Calculated properties

compound; symmetry; case; method; remark; result
PtNiGe₂; -; thin (010)-oriented layer, about 11 Å thick, orientation given in the ordered crystal's axes, with silicon in place of the outermost germanium; PBEsol; -; DOS within ~0.2 eV of E_F 0.406 states/eV per atom
B2 ruthenium aluminide; -; (110) facet, 8.4 Å thick layer; WC; -; DOS within ~0.2 eV of E_F 0.863 states/eV per atom
ordered Hf₀.₅Zr₀.₅C; No. 166; (112̄0) facet, 6.6 Å thick layer; PBE; doubtful; DOS within ~0.2 eV of E_F 0.242 states/eV per atom
TaSnSe₄; No. 10; -; optB86b-vdW; -; DOS within ~0.2 eV of E_F 0.426 states/eV per atom
LiMg₂; No. 155; -; PBE; -; DOS within ~0.2 eV of E_F 0.448 states/eV per atom
RuPt4; I4/mmm; (110) surface, 5.9 Å film; PBEsol; -; DOS within ~0.2 eV of E_F 1.587 states/eV per atom
ZrNbCN; No. 160; (112̄0) facet, 6.4 Å thick layer; PBEsol; doubtful; DOS within ~0.2 eV of E_F 0.428 states/eV per atom
PtPdSi2; Pmc21; -; optB86b-vdW; -; DOS within ~0.2 eV of E_F 0.241 states/eV per atom
ThNi₂P₂; No. 129; -; r2SCAN; -; DOS within ~0.2 eV of E_F 0.418 states/eV per atom
indium bismuthide (InBi); -; thin (100)-oriented layer, ~10 Å thick, outermost Bi replaced by P; PBEsol; doubtful; DOS within ~0.2 eV of E_F 0.280 states/eV per atom
ZrNb₃; No. 65; -; RPBE; -; "DOS within ~0.2 eV of E_F 1.584 states/eV per atom; mean carrier speed at the Fermi energy 3.625 10⁵ m/s"
PtNiSi₂; -; thin (010)-oriented layer, about 12 Å thick, orientation given in the ordered crystal's axes, with iridium in place of the outermost platinum; r2SCAN; -; DOS within ~0.2 eV of E_F 0.330 states/eV per atom
TaMoSe₄; No. 8; nanosheet, 1-layer slab; rev-vdW-DF2; -; DOS within ~0.2 eV of E_F 0.609 states/eV per atom
Co₂AlSi₂; No. 164; -; PBE; -; DOS within ~0.2 eV of E_F 0.291 states/eV per atom
ε-Au₃In; -; (100) facet, 4.7 Å thick layer; PBEsol; -; DOS within ~0.2 eV of E_F 0.356 states/eV per atom
HfZrSe2Te2; P2/m; sheet, 2 layers; LDA+SOC; -; DOS within ~0.2 eV of E_F 0.164 states/eV per atom
PdPb₂; No. 140; (101) facet, 11.1 Å thick layer; LDA; -; DOS within ~0.2 eV of E_F 0.465 states/eV per atom
zirconium ditelluride (ZrTe₂); No. 164; nanosheet, 1-layer slab; LDA (VWN); -; DOS within ~0.2 eV of E_F 0.352 states/eV per atom
Lu2Pd2In; P4/mbm; (100) surface, 11.3 Å film; PBEsol; doubtful; DOS within ~0.2 eV of E_F 0.552 states/eV per atom
NbPSe; No. 71; (100) facet, 6.9 Å thick layer; PBE; -; DOS within ~0.2 eV of E_F 0.603 states/eV per atom
Fe2CoNi; P4/mmm; (110) surface, 6.1 Å film; AM05; doubtful: the cell's symmetry or starting geometry may have kept it from a lower structure; "DOS within ~0.2 eV of E_F 0.937 states/eV per atom; electron spin polarization in an energy window around E_F -66.21 %; maximum spin magnetic moment on a single atom 2.926 Bohr magnetons"
WSnO₄; No. 65; (100) facet, 3.4 Å thick layer; RPBE; -; DOS within ~0.2 eV of E_F 0.736 states/eV per atom
HfTaC₂; No. 166; -; PBE; -; "DOS within ~0.2 eV of E_F 0.281 states/eV per atom; mean carrier speed at the Fermi energy 7.429 10⁵ m/s"
LiMg₂Sn; No. 8; (010) facet, 8.1 Å thick layer; PBEsol; -; DOS within ~0.2 eV of E_F 0.217 states/eV per atom